Calculated properties

Formula & Symmetry & Case & Method & Magnetization M [μ_B/atom] \\
\hline
cubic W$_{2}$MoNi & #225 & in the Ti$_{2}$MoNi lattice & LDA & 0.00 \\